According to PBEsol, rhombohedral nickel carbide has a density of 8.24 g cm⁻³, a formation energy ΔE$_{cp}$ relative to the most competing phases of 15 meV atom⁻¹ and a total DOS at the Fermi energy of 0.71 per eV per atom. Experimentally, Ni3C (trigonal, R-3c) has a density of 7.957 g/cm³.

At the r2SCAN+rVV10 level, SrGa2As2 (P2/m) shows a density of 5.20 g cm⁻³, a formation energy ΔE$_{cp}$ relative to the most competing phases of -23 meV atom⁻¹ and an E$_{coh}$ of 3.62 eV atom⁻¹. As measured, SrGa2As2 (P2/m) has a density of 5.175 g/cm³ (monoclinic, 200 K, X-ray density).

At the r2SCAN level, Sc2ZrAg (P4/mmm) shows a density of 5.49 g cm⁻³, a formation energy ΔE$_{cp}$ relative to the most competing phases of 30 meV atom⁻¹ and a total DOS at the Fermi energy of 0.99 per eV per atom.

At the r2SCAN+rVV10 level, Sc$_{2}$Se$_{3}$ (scandium(III) selenide) (#70) shows a density of 4.55 g cm⁻³, a formation energy ΔE$_{cp}$ relative to the most competing phases of -99 meV atom⁻¹ and an E$_{coh}$ of 5.28 eV atom⁻¹. Measurements on Sc2Se3 (Fddd) find a density of 4.55 g/cm³ (Sc2S3 type, orthorhombic, 298 K) and a cohesive energy of 4.91 eV per atom (heats of formation).

According to r2SCAN+rVV10, AgCd2InS4 (I-42m) has a density of 4.85 g cm⁻³, a formation energy ΔE$_{cp}$ relative to the most competing phases of 5 meV atom⁻¹ and an E$_{coh}$ of 3.25 eV atom⁻¹.

At the r2SCAN level, Zn$_{2}$GeO$_{4}$ (zinc germanate) (#148) shows a density of 4.78 g cm⁻³, a formation energy ΔE$_{cp}$ relative to the most competing phases of 8 meV atom⁻¹ and an E$_{coh}$ of 4.34 eV atom⁻¹. Experimentally, it has a density of 4.82 g/cm³ (hexagonal).

According to r2SCAN, K$_{3}$Nb(O$_{2}$)$_{4}$ (potassium tetraperoxoniobate) (#121) has a density of 3.12 g cm⁻³, a formation energy ΔE$_{cp}$ relative to the most competing phases of 96 meV atom⁻¹ and an E$_{coh}$ of 4.18 eV atom⁻¹.

At the r2SCAN level, HfTaC$_{2}$ (#166) shows a density of 13.57 g cm⁻³, a formation energy ΔE$_{cp}$ relative to the most competing phases of -15 meV atom⁻¹ and a total DOS at the Fermi energy of 0.27 per eV per atom. In experiments on Ta0.5Hf0.5C (alloy, rock salt, Fm-3m), the density is 13.6 g/cm³ (X-ray diffraction).

At the r2SCAN level, MgHg$_{2}$ (#139) shows a density of 10.84 g cm⁻³, a formation energy ΔE$_{cp}$ relative to the most competing phases of 19 meV atom⁻¹, an E$_{coh}$ of 1.01 eV atom⁻¹ and a total DOS at the Fermi energy of 0.25 per eV per atom.

According to PBEsol, Zr5AlSn2 (I4/mcm) has a density of 7.07 g cm⁻³, a formation energy ΔE$_{cp}$ relative to the most competing phases of -16 meV atom⁻¹ and a total DOS at the Fermi energy of 0.89 per eV per atom.

At the r2SCAN level, TaNb$_{3}$Ga$_{2}$C$_{2}$ (#156) shows a density of 8.99 g cm⁻³, a formation energy ΔE$_{cp}$ relative to the most competing phases of 6 meV atom⁻¹, an E$_{coh}$ of 6.62 eV atom⁻¹ and a total DOS at the Fermi energy of 0.41 per eV per atom.

At the r2SCAN+rVV10 level, SrRhP (#62) shows a density of 5.51 g cm⁻³, a formation energy ΔE$_{cp}$ relative to the most competing phases of 116 meV atom⁻¹, an E$_{coh}$ of 4.80 eV atom⁻¹ and a total DOS at the Fermi energy of 0.24 per eV per atom.

According to r2SCAN+rVV10, Cs$_{2}$Ag$_{2}$TiS$_{4}$ (#132) has a density of 4.46 g cm⁻³, a formation energy ΔE$_{cp}$ relative to the most competing phases of -53 meV atom⁻¹ and an E$_{coh}$ of 3.99 eV atom⁻¹.

At the optB88-vdW level, Ta$_{2}$NbSe$_{2}$S$_{4}$ (#8) shows a density of 6.57 g cm⁻³, a formation energy ΔE$_{cp}$ relative to the most competing phases of 16 meV atom⁻¹ and a total DOS at the Fermi energy of 0.89 per eV per atom.

According to r2SCAN+rVV10, MgTeO$_{4}$ (#14) has a density of 5.41 g cm⁻³, a formation energy ΔE$_{cp}$ relative to the most competing phases of -54 meV atom⁻¹ and an E$_{coh}$ of 4.46 eV atom⁻¹.

According to r2SCAN, Na$_{3}$Cu$_{3}$P$_{2}$ (#166) has a density of 3.65 g cm⁻³, a formation energy ΔE$_{cp}$ relative to the most competing phases of -17 meV atom⁻¹ and an E$_{coh}$ of 3.12 eV atom⁻¹.

According to r2SCAN, Tm$_{6}$Pd$_{2}$Al (#71) has a density of 9.36 g cm⁻³, a formation energy ΔE$_{cp}$ relative to the most competing phases of 13 meV atom⁻¹ and a total DOS at the Fermi energy of 0.63 per eV per atom.

At the r2SCAN+D4 level, 1T-silicon ditelluride shows a density of 5.58 g cm⁻³, a formation energy ΔE$_{cp}$ relative to the most competing phases of 131 meV atom⁻¹ and a total DOS at the Fermi energy of 0.49 per eV per atom. As measured, SiTe2 (phase not stated) has a density of 4.39 g/cm³.

At the r2SCAN level, YCu$_{2}$Si$_{2}$ (#139) shows a density of 5.80 g cm⁻³, a formation energy ΔE$_{cp}$ relative to the most competing phases of -100 meV atom⁻¹, an E$_{coh}$ of 4.88 eV atom⁻¹ and a total DOS at the Fermi energy of 0.23 per eV per atom.

According to r2SCAN+U, Mn$_{2}$FeTaO$_{6}$ (#146) has a density of 6.49 g cm⁻³ and a formation energy ΔE$_{cp}$ relative to the most competing phases of 7 meV atom⁻¹.

According to r2SCAN+rVV10, BaCa$_{2}$P$_{2}$ (#164) has a density of 3.04 g cm⁻³, a formation energy ΔE$_{cp}$ relative to the most competing phases of -37 meV atom⁻¹ and an E$_{coh}$ of 4.11 eV atom⁻¹.

According to r2SCAN, NaScO2 (R-3m) has a density of 2.94 g cm⁻³, a formation energy ΔE$_{cp}$ relative to the most competing phases of 286 meV atom⁻¹ and an E$_{coh}$ of 5.52 eV atom⁻¹.

According to r2SCAN, Y$_{3}$Cu$_{2}$Ga$_{9}$ (#71) has a density of 6.81 g cm⁻³, a formation energy ΔE$_{cp}$ relative to the most competing phases of 18 meV atom⁻¹, an E$_{coh}$ of 3.80 eV atom⁻¹ and a total DOS at the Fermi energy of 0.37 per eV per atom.

At the r2SCAN+D4 level, As$_{2}$Se (#164) shows a density of 5.51 g cm⁻³, a formation energy ΔE$_{cp}$ relative to the most competing phases of 30 meV atom⁻¹ and a total DOS at the Fermi energy of 0.07 per eV per atom.

At the r2SCAN+U level, CaMgO$_{2}$ (calcium magnesium oxide) (#166) shows a density of 3.48 g cm⁻³ and a formation energy ΔE$_{cp}$ relative to the most competing phases of 93 meV atom⁻¹.

According to r2SCAN, Y8Si11 (Imm2) has a density of 4.35 g cm⁻³, a formation energy ΔE$_{cp}$ relative to the most competing phases of 4 meV atom⁻¹, an E$_{coh}$ of 5.22 eV atom⁻¹ and a total DOS at the Fermi energy of 0.38 per eV per atom.

According to r2SCAN, Pt$_{2}$B (#194) has a density of 17.36 g cm⁻³, a formation energy ΔE$_{cp}$ relative to the most competing phases of 91 meV atom⁻¹, an E$_{coh}$ of 6.04 eV atom⁻¹ and a total DOS at the Fermi energy of 0.60 per eV per atom.

At the r2SCAN+rVV10 level, Sr3GaP3 (Cmce) shows a density of 3.82 g cm⁻³, a formation energy ΔE$_{cp}$ relative to the most competing phases of -47 meV atom⁻¹ and an E$_{coh}$ of 3.98 eV atom⁻¹.

According to r2SCAN, Ti$_{3}$NbC$_{4}$ (#166) has a density of 5.66 g cm⁻³, a formation energy ΔE$_{cp}$ relative to the most competing phases of 13 meV atom⁻¹, an E$_{coh}$ of 7.28 eV atom⁻¹ and a total DOS at the Fermi energy of 0.24 per eV per atom.

At the r2SCAN level, Li$_{2}$TeO$_{4}$ (lithium tellurate) (#91) shows a density of 4.51 g cm⁻³, a formation energy ΔE$_{cp}$ relative to the most competing phases of -51 meV atom⁻¹ and an E$_{coh}$ of 4.08 eV atom⁻¹. Experiment gives Li2TeO4 (P4122) a density of 4.48 g/cm³ (tetragonal, distorted inverse spinel, measured density).

According to r2SCAN, MoRu$_{8}$ (#139) has a density of 12.11 g cm⁻³, a formation energy ΔE$_{cp}$ relative to the most competing phases of 139 meV atom⁻¹, an E$_{coh}$ of 6.11 eV atom⁻¹ and a total DOS at the Fermi energy of 1.08 per eV per atom.

According to r2SCAN, IrAsS (#29) has a density of 10.13 g cm⁻³, a formation energy ΔE$_{cp}$ relative to the most competing phases of -166 meV atom⁻¹ and an E$_{coh}$ of 5.02 eV atom⁻¹. Experiment gives IrAsS (pyrite-type derivative) a density of 10.23 g/cm³ (298 K, X-ray density).